First-principles data

ωB97M-V//ωB97X-D3(BJ) predicts that the gas-phase dissociation SiMe(OEt)3 → Si(OEt)3 + CH3 (remark: not checked against measurements) has a bond dissociation energy at 0 K of 4.24 eV.